{"compound": "CH3CO* → CH3C* + O* on Ni(111)", "method": "RPBE//rev-vdW-DF2", "Ea from the adsorbed reactant [eV]": 1.08}
{"compound": "OC(O)CFO* → OC(O)CO* + F* on Cu(111)", "method": "optB88-vdW//rev-vdW-DF2", "remark": "the same calculation in rev-vdW-DF2 missed its lab check", "Ea from the adsorbed reactant [eV]": 1.03}
{"compound": "reaction Al(hfac)(CH3)* → Al(CH3)* + hfac* on Rh(111)", "system": "hfac: hexafluoroacetylacetonate", "method": "RPBE//rev-vdW-DF2", "Ea from the adsorbed reactant [eV]": 1.18}
{"compound": "cyclo[CCCHCHCHCHCHCH]* isomerization to CHCHCHCHCCCHCH* over Si-terminated IrSi(011) (indexed with b < a < c)", "method": "r²SCAN+rVV10//rev-vdW-DF2", "remark": "the same calculation in rev-vdW-DF2 missed its lab check", "Ea from the adsorbed reactant [eV]": 1.44}
{"compound": "breakdown of BHOH already adsorbed on molybdenum (321) into BH* and OH*", "method": "rev-vdW-DF2", "remark": "this method missed its lab check", "Ea from the adsorbed reactant [eV]": 0.42}
{"compound": "CH3CNHC* → CH3CNC* + H* on Ru(10-15)", "method": "rev-vdW-DF2", "remark": "this method missed its lab check", "Ea from the adsorbed reactant [eV]": 1.24}
{"compound": "*CH3N(CH)CH3 → *N(CH3)2 + *CH on the Al-terminated (110) facet of Al3Ti", "method": "r²SCAN+rVV10//rev-vdW-DF2", "remark": "the same calculation in rev-vdW-DF2 missed its lab check", "Ea from the adsorbed reactant [eV]": 0.65}
{"compound": "elementary step COH* → OH* + C* on the Mo/N termination of β-Mo2N(001)", "method": "RPBE//rev-vdW-DF2", "Ea from the adsorbed reactant [eV]": 0.08}
{"compound": "the reaction RuHF4* → RuF4* + H* on Al-terminated RuAl(100)", "method": "rev-vdW-DF2", "remark": "this method missed its lab check", "Ea from the adsorbed reactant [eV]": 0.55}
{"compound": "loss of one H atom from adsorbed AlH3 to the Al/Rh-terminated RhAl(110) surface, leaving AlH2* and H*", "method": "RPBE//rev-vdW-DF2", "Ea from the adsorbed reactant [eV]": 0.04, "transition-state energy relative to the gas-phase reactant [eV]": -2.71}
{"compound": "reaction Ir(MeCp)(chd)* → Ir(cyclo[CH2CHCHCHCHCH])(MeCp)* + H* on Ir(111) precovered with 7.4 O per nm²", "system": "1.61 nm² cell, chd: 1,3-cyclohexadiene", "method": "r²SCAN+rVV10//rev-vdW-DF2", "remark": "the same calculation in rev-vdW-DF2 missed its lab check on clean surfaces' barriers; an adsorbed state may be short-lived", "Ea from the adsorbed reactant [eV]": 0.36}
{"compound": "CH3OH* → CH2OH* + H* on Co(0001)", "method": "r²SCAN+rVV10//rev-vdW-DF2", "remark": "the same calculation in rev-vdW-DF2 missed its lab check", "Ea from the adsorbed reactant [eV]": 0.94, "transition-state energy relative to the gas-phase reactant [eV]": 0.24}
{"compound": "the reaction SiH3SiHSiH3* → SiH3SiH* + SiH3* on Si-terminated MnP-type RhSi(011) (axes b < a < c)", "method": "rev-vdW-DF2", "remark": "this method missed its lab check; an adsorbate has partly split", "Ea from the adsorbed reactant [eV]": 0.51}
{"compound": "the reaction CCN* → CN* + C* on Si-terminated TaSi2(10-12)", "method": "optB88-vdW//rev-vdW-DF2", "remark": "the same calculation in rev-vdW-DF2 missed its lab check; the surface itself rearranges", "Ea from the adsorbed reactant [eV]": 1.35}
{"compound": "loss of one H atom from adsorbed NH3 to the Co/Si-terminated CoSi(100) surface, leaving NH2* and H*", "method": "optB88-vdW//rev-vdW-DF2", "remark": "the same calculation in rev-vdW-DF2 missed its lab check", "Ea from the adsorbed reactant [eV]": 1.24, "transition-state energy relative to the gas-phase reactant [eV]": 0.02}
{"compound": "CH3C(CH)NH* → CH3C(CH)N* + H* on the Si-terminated CoSi2(111) surface", "method": "optB88-vdW//rev-vdW-DF2", "remark": "the same calculation in rev-vdW-DF2 missed its lab check", "Ea from the adsorbed reactant [eV]": 1.20}
{"compound": "SiClF* → SiCl* + F* on Si-terminated C54-TiSi2(111) (17.6 preadsorbed Si/nm²)", "system": "surface cell area 1.36 nm²", "method": "optB88-vdW//rev-vdW-DF2", "remark": "the same calculation in rev-vdW-DF2 missed its lab check on clean surfaces' barriers; the surface itself rearranges; the layer rearranges into a lower form than its reference; the layer has a lower arrangement that the search missed; the search may have missed a lower arrangement of the layer", "Ea from the adsorbed reactant [eV]": 1.15}
{"compound": "CH2CHCH(ads) → CHCHCH(ads) + H(ads) on Si-terminated tetragonal MoSi2(112)", "method": "r²SCAN+rVV10//rev-vdW-DF2", "remark": "the same calculation in rev-vdW-DF2 missed its lab check", "Ea from the adsorbed reactant [eV]": 1.51}
{"compound": "bond scission in Ta(NH)I2* to give TaI2* and NH* on the N-terminated ε-TaN(10-11) slab", "method": "RPBE//rev-vdW-DF2", "remark": "the saddle has no imaginary mode on a rigid slab", "Ea from the adsorbed reactant [eV]": 1.10}
{"compound": "elementary step cyclo[CH(SiH2)CHCHCHCH]* → cyclo[CH(SiH)CHCHCHCH]* + H* on the Ni/Si-terminated NiSi(111) surface", "method": "r²SCAN+rVV10//rev-vdW-DF2", "remark": "the same calculation in rev-vdW-DF2 missed its lab check; the surface itself rearranges; a lower path, on which other bonds change too, may exist", "Ea from the adsorbed reactant [eV]": 0.29}
{"compound": "CH3C(CH2)CH3(ads) → CH3C(CH2)CH2(ads) + H(ads) on Si-terminated tetragonal WSi2(112)", "method": "RPBE//rev-vdW-DF2", "Ea from the adsorbed reactant [eV]": 0.49, "transition-state energy relative to the gas-phase reactant [eV]": 0.20}
{"compound": "reaction MoH(Cp)* → MoH* + (Cp)* on Si-terminated Mo3Si(110)", "method": "rev-vdW-DF2", "remark": "this method missed its lab check", "Ea from the adsorbed reactant [eV]": 2.41}
{"compound": "the reaction AlHI* → AlH* + I* on Al/Ni-terminated NiAl(110)", "method": "optB88-vdW//rev-vdW-DF2", "remark": "the same calculation in rev-vdW-DF2 missed its lab check", "Ea from the adsorbed reactant [eV]": 0.18}
{"compound": "surface step CH2NH(ads) → CH2(ads) + NH(ads) on CsCl-structured RuSi(110) with mixed Ru/Si termination", "method": "r²SCAN+rVV10//rev-vdW-DF2", "remark": "the same calculation in rev-vdW-DF2 missed its lab check", "Ea from the adsorbed reactant [eV]": 1.45, "transition-state energy relative to the gas-phase reactant [eV]": 0.05}